Simulation summary

An O atom (bonded to 2 In and 1 Ga; 3.90 Å from the defect) at interstitial H (charge +1; as a hydroxyl; nearest metals In at 2.4 Å, In at 2.6 Å, Ga at 2.9 Å, In at 3.0 Å and Ga at 3.1 Å) in am-InGaZnO4 was studied in DFT-r2SCAN (remark: such values missed their lab check; a learned potential made the glass), where its ¹⁷O C_Q equals 4.70 MHz and its asymmetry ηQ of the quadrupole coupling tensor equals 0.25.